First-principles data

Q: What does LDA give for the NbOI₂-type NbOClI monolayer with Cl-bridged metal dimers (Cl and I alternating on the bridges) (initialized with a polar distortion and relaxed) (remark: the same calculation in r2SCAN+rVV10 missed its lab check; it has no polar well)?
A: The metal off-centring along the M–O chain axis is -0.001 Å.

Task: estimate the r²SCAN result for a single HfOF₂ sheet adopting the NbOI₂ crystal structure (initialized with a polar distortion and relaxed) (remark: the same calculation in r2SCAN+rVV10 missed its lab check; it has no polar well).
Answer: metal off-centring along the M–O chain axis 0.000 Å

Q: What does r²SCAN+rVV10 give for a single NbOF₂ sheet adopting the NbOI₂ crystal structure (initialized with a polar distortion and relaxed) (remark: this method missed its lab check; another form is lower than the polar one)?
A: The metal off-centring along the M–O chain axis is 0.083 Å.